DFT results

formula  space group  system  theory  remark  result
a single Ag adatom on Rh(100)  -  -  RPBE  the same calculation in r2SCAN+rVV10 missed its lab check on barriers  lowest hopping diffusion barrier 0.361 eV
beta-Ga2O3  C2/m  In on Ga's site next to Mg on Ga's site, charge 0, spin 1/2, on the Ga site with 6 O at a mean 2.00 Å and the Ga site with 6 O at a mean 2.00 Å, about C1 symmetry, nucleus: Mg with 6 O at 1.97 to 2.16 Å, part of the defect, 2.13 Å from the atom with the most spin  DD-PBE0 on HSE06 geometries  the isotropic part lacks core polarization  A_iso(²⁵Mg) 1.95 MHz; anisotropic ²⁵Mg hyperfine coupling constant b (A∥ = a + 2b) -0.28 MHz
luzonite Ga0.75Al0.25As  -  Sb at the Ga position, atomically ordered alloy, each species in equilibrium with its pure elemental phase  r2SCAN with HSE06 band edges  not checked against measurements  formation energy for E_F in the middle of the band gap 2.53 eV; equilibrium charge state for a mid-gap Fermi level 1 e
amorphous GeSe  -  one Ar atom, at one cell's bottleneck, in a ring of 8 Ge and 5 Se atoms, centred 1.97 Å from the nearest atom of the undisturbed glass, closest contact Ar to Se 2.93 Å  r2SCAN+rVV10  a learned potential made the glass; the top is approximate, as no saddle converged  site-to-site jump distance across the barrier 4.0 angstrom; net displacement of the most displaced host atom in the barrier-crossing event 1.3 angstrom; single-hop migration barrier from the shallower site (coarser settings) 0.22 eV; migration energy E_m for that individual jump from its deeper side, computed with coarser settings 1.44 eV
ordered Mg0.125Zn0.875Se  F-43m  As at the Zn position, chemically ordered alloy, 4b site, 4 Se neighbors, mean bond length 2.47 Å  DFT-r2SCAN  -  d_min(As–Se), q = +2 2.50 angstrom; Δr(As) from the lattice site, q = +2 0.01 angstrom; d_min(As–Zn), q = -1 2.45 angstrom; Δr(As) from the lattice site, q = -1 0.82 angstrom
titanium aluminide (TiAl)  P4/mmm  L1_0 structure under a constant hydrostatic tension of 2 GPa, uniaxial tension along [001] with the other stresses relaxed, stress and strain measured from the hydrostatic state  DFT-r2SCAN  -  Ti-Al bond length (most elongated bond of this type) under a tensile strain of 0% 2.858 angstrom; Ti-Al bond length (most elongated bond of this type) under a tensile strain of 1% 2.869 angstrom; Ti-Al bond length (most elongated bond of this type) under a tensile strain of 2.5% 2.885 angstrom
bare β-Si3N4(0001)  -  C atom (bonded to 3 H and N; C-N 1.45 Å; one of 3 alike) of intact adsorbed Zr(NEtMe)4, coverage 0.67 per nm²  r2SCAN+rVV10  the surface is metastable, as it has a lower form; partly dissociated, with a bond stretched by over 18%  minimum bond distance r_min(C–H) 1.09 angstrom; longest C–H bond length 1.10 angstrom; vertical distance above the highest heavy atom of the adsorbate-free surface 3.8 angstrom
the reaction Al(C2H5)2I* → Al(C2H5)I* + C2H5* on Al/Cu-terminated θ-CuAl2(101)  -  -  optB88-vdW//rev-vdW-DF2  the same calculation in rev-vdW-DF2 missed its lab check; the barrier may be far too high, as the path may not begin at the reactant's lowest pose; no saddle was found on the path  top of the proposed energy profile, with the gas-phase reactant as the zero of energy -1.23 eV
Mg3CdTe4  P-43m  B on Te's site, an ordered alloy  r2SCAN+rVV10 with HSE06 band edges  spin-orbit coupling matters here, and is left out; the host's gap may be too narrow  charge-state transition level (2−/−) referenced to the VBM 2.33 eV; charge-state transition level (2−/−) under the CBM 0.42 eV
monoclinic ZrO2  P21/c  N on O's site next to N on O's site, charge +1, spin 1/2, on the O site with 3 Zr at a mean 2.09 Å and the O site with 3 Zr at a mean 2.09 Å, about C1 symmetry, nucleus: Zr with 6 O at 2.06 to 2.29 Å and 1 N at 2.21 Å, 2.21 Å from the atom with the most spin  PBEsol on HSE06 geometries  the isotropic part lacks core polarization  ⁹¹Zr dipolar hyperfine term T (A∥ = a_iso + 2T) -1.13 MHz
the reaction NH2* → NH* + H* on Al/Cu-terminated η2-CuAl(001) (axes b < c < a)  -  -  rev-vdW-DF2  -  r(N···H) of the scissile bond in the transition structure 1.66 angstrom; modulus of the imaginary harmonic frequency of the transition structure on a rigid slab 1140 cm^-1; Bader charge on the adsorbate in the transition state (net) -1.49 e; ZPE(TS) − ZPE(reactant state) -0.25 eV
4H-silicon carbide  -  S at the C position paired with a vacant Si site, 4H polytype, charge -1, spin 1/2, on the hexagonal site of C and the quasi-cubic site of Si, about C1 symmetry, nucleus: Si with 4 C at 1.84 to 1.89 Å, 1.84 Å from the atom with the most spin  DFT-HSE06  the isotropic part lacks core polarization  ²⁹Si isotropic hf coupling (A_xx + A_yy + A_zz)/3 33.7 MHz; anisotropic ²⁹Si hyperfine constant b (A∥ = a + 2b) 0.85 MHz